First-principles data

At the PBEsol on HSE06 geometries level, Ge on Ga's site next to N on O's site in beta-Ga2O3 [C2/m] (charge +1, spin 1/2, on the Ga site with 4 O at a mean 1.84 Å and the O site with 3 Ga at a mean 1.87 Å, about C1 symmetry, nucleus: N with 1 Ge at 1.83 Å and 2 Ga at 1.91 to 2.01 Å, part of the defect and with the most spin) shows an isotropic ¹⁴N hyperfine coupling a of 24.5 MHz, an axial ¹⁴N hyperfine coupling b (A∥ = a + 2b) of 35.9 MHz, a quadrupole coupling eQVzz/h of ¹⁴N of 2.79 MHz and a net spin on the atom (in its Voronoi cell) of 0.753 electrons. At the DFT-r2SCAN level, an O atom (bonded to 4 In; 3.92 Å from the defect) at an O vacancy holding one H (charge -1; as H on metal; the missing O was bonded to 2 In and 1 Zn; nearest metals In at 1.4 Å, In at 2.0 Å, Zn at 3.1 Å, Zn at 3.2 Å and In at 3.7 Å) in indium zinc oxide (amorphous, 2 In per 1 Zn) (remark: such values missed their lab check; a learned potential made the glass; metals trap two of the electrons, and in HSE06 such forms are almost never as stable as charge +1; includes a lasting rearrangement of the glass) shows a quadrupole coupling C_Q of ¹⁷O of 1.38 MHz and a field-gradient asymmetry η of 0.84. According to r2SCAN+rVV10//rev-vdW-DF2, (CH3)2NNH2(ads) → CH3N(CH2)NH2(ads) + H(ads) on Mo(110) at a CO precoverage of 10.7 nm⁻² (1.12 nm² cell) (remark: the same calculation in rev-vdW-DF2 missed its lab check on clean surfaces' barriers; the barrier may be too high, as the path starts above the reactants' lowest state; further bonds break past the saddle) has an activation barrier from the adsorbed reactant of 1.36 eV and an energy of the transition state less that on the clean surface, both relative to the gas of 1.26 eV. According to r2SCAN+rVV10, a C atom (bonded to 3 H and C; 1.4 Å above the adsorbate-free surface's top heavy atom) of intact adsorbed ZnEt2 on fluorinated m-HfO2(-111) at a coverage of 18.3 F atoms nm⁻² (coverage 0.76 per nm²) (remark: the surface is metastable, as it has a lower form; a bond of the surface opens) has a shortest bond length C-H of 1.09 Å, a longest bond length C-H of 1.10 Å and a bond length C-C of 1.53 Å. According to ωB97M-V//ωB97X-D3(BJ), the reactant complex of the gas-phase abstraction Rh(MeCp)(chd) + O → Rh(cyclo[C(CH2)CHCHCHCH])(chd) + OH (triplet; chd: 1,3-cyclohexadiene) (remark: not checked against measurements) has an enthalpy at 298 K relative to the separated reactants of -174.8 kJ/mol. According to LAK on r2SCAN geometries, an O atom (bonded to 2 Ga and 1 Zn; 2.75 Å from the defect) at an O vacancy holding one H (charge -1; as H on metal; the missing O was bonded to 1 Ga and 3 Zn; nearest metals Zn at 1.8 Å, Zn at 1.9 Å, Zn at 1.9 Å, Ga at 2.3 Å and Zn at 3.2 Å) in amorphous Ga-Zn oxide (Ga:Zn = 1:2) (remark: such values missed their lab check; a learned potential made the glass; metals trap two of the electrons, and in HSE06 such forms are almost never as stable as charge +1) has a quadrupole coupling C_Q of ¹⁷O of 5.00 MHz. At the HSE06 on r2SCAN geometries level, an O atom (bonded to 3 Ga at 1.86 to 1.94 Å) in amorphous In-Ga-Zn oxide (In:Ga:Zn = 1:4:1) (defect-free, quenched sample 8) (remark: such values missed their lab check; a learned potential made the glass) shows a quadrupole coupling C_Q of ¹⁷O of 5.52 MHz. According to r2SCAN ΔSCF on r2SCAN+rVV10 geometries, a C atom (in C4H8O; bonded to 2 H and 2 C; one of 2 alike) of reacted butanal (turned into C4H9O2 (with OH from the slab, on Ti)) on hydroxyl-covered anatase TiO2(001) with a terminal OH density of 4.7 × 10¹⁴ cm⁻² (coverage 0.78 per nm²) (remark: the real surface's full reconstruction is left out; other products may be lower) has a core-level C 1s binding energy (from the vacuum level of the adsorbate-free surface, calibrated to one measured line) of 290.03 eV. According to r2SCAN molecular dynamics, the recoil ejection of Br from the surface of copper (110) (clean starting surface, added bromine coverage 5.6 nm⁻²) (kick along the outward normal to the Br atom, which has 2 Br-Cu bonds to the surface and is outermost, 0.72 nm² cell at 0 K, one trajectory after a recoil of 3.989 eV) has a magnetic moment within the Br's atomic spheres (at 17.16 fs) of 0.00 μB, a magnetic moment within the Br's atomic spheres (at 37.75 fs) of 0.00 μB, a magnetic moment within the Br's atomic spheres (at 62.96 fs) of 0.00 μB, a magnetic moment within the Br's atomic spheres (at 88.48 fs) of 0.25 μB and a magnetic moment within the Br's atomic spheres (at 123.79 fs) of 0.37 μB. According to DFT-r2SCAN, an yttrium substitutional on aluminum next to a hafnium substitutional on aluminum in alpha-alumina [R-3c] (charge -1) (remark: such values missed their lab check) has an initial-state O 1s binding-energy shift from the perfect crystal (one atom 3.0 Å from the defect's centre) of -0.69 eV, an initial-state O 1s binding-energy shift from the perfect crystal (one atom 3.2 Å from the defect's centre) of -0.67 eV, an initial-state O 1s binding-energy shift from the perfect crystal (one atom 3.4 Å from the defect's centre) of -0.70 eV, an initial-state O 1s binding-energy shift from the perfect crystal (one atom 3.6 Å from the defect's centre) of -0.39 eV, an initial-state O 1s binding-energy shift from the perfect crystal (one atom 3.8 Å from the defect's centre) of -0.70 eV and an initial-state O 1s binding-energy shift from the perfect crystal (one atom 4.8 Å from the defect's centre) of -0.73 eV. According to DFT-r2SCAN, Co in place of W at the coincidence heterointerface of tetragonal WSi2(110) and Si-terminated zinc-blende (3C) SiC(111) (one solute atom per 0.71 nm², matched at 4:9 surface cells, rotated by 0.2°, SiC strained by -1.7% and -2.5%) (remark: not checked against measurements; an idealized interface, with no sites tried inside the SiC; includes a transfer of charge that parted faces wouldn't have) has a free-surface segregation energy from a substitutional site in bulk WSi2 (negative if bound) (solute on the SiC fracture surface) of -0.08 eV. At the ωB97M-V/SMD//B3LYP-D4 level, the aqueous cleavage of the Ge-N bond of GeF3-NH2 (a cluster model of the oxidised surface of a nitride of Ge) by acid hydrolysis with H3O⁺ (3 further explicit waters, etchant at 1 mol/L, associative path) (remark: this method missed its lab check) shows a gas-phase electronic part of the Gibbs energy barrier at 25 °C of 154.3 kJ/mol, a continuum solvation part of the Gibbs energy barrier at 25 °C of -46.0 kJ/mol, a zero-point part of the Gibbs energy barrier at 25 °C of -5.9 kJ/mol, a thermal enthalpy part of the Gibbs energy barrier at 25 °C of -0.5 kJ/mol and an entropic (-TΔS) part of the Gibbs energy barrier at 25 °C of -0.8 kJ/mol. At the DD-PBE0 on HSE06 geometries level, interstitial carbon next to a vanadium substitutional on silicon in 4H-silicon carbide [P63mc] (4H polytype, charge +1, spin 1, on the quasi-cubic site of Si, about C3v symmetry, nucleus: Si with 4 C at 1.86 to 1.92 Å, 3.93 Å from the atom with the most spin, mean of 3 alike) (remark: the ground state is unsure; the isotropic part lacks core polarization) shows an isotropic ²⁹Si hyperfine coupling a of -12.2 MHz and an axial ²⁹Si hyperfine coupling b (A∥ = a + 2b) of -1.80 MHz. According to DFT-r2SCAN, a CuInP2S6-type monolayer of CuInP2Se6 (at +2% biaxial strain, in a form with the mobile ion in the middle plane, moved towards the phosphorus, on the polar form's lattice) (remark: not checked against measurements) has an energy relative to the polar form of 188.06 meV per 10-atom cell. According to RPBE//r2SCAN+rVV10, the reaction O-H* + WF6 → O-WF5* + HF (first ligand exchange) on β-Si3N4(0001) surface with 6.0 OH/nm² and 6.0 NH/nm² (1.50 nm² cell) (remark: not checked against measurements; includes a rearrangement of the surface; other bonds change too) has an adsorption energy before reaction (negative if bound) of 0.74 eV. According to DFT-PBEsol, Re3/Ir(111) (lowest form found, unreacted with the surface) (remark: the same calculation in r2SCAN+rVV10 missed its lab check) has a binding energy per atom against isolated adatoms (positive if bound) of 0.80 eV, an energy to detach one atom as an isolated adatom of 1.67 eV, an energy per atom relative to the bulk metal of 1.67 eV and a binding energy per atom against free atoms (positive if bound) of 7.11 eV.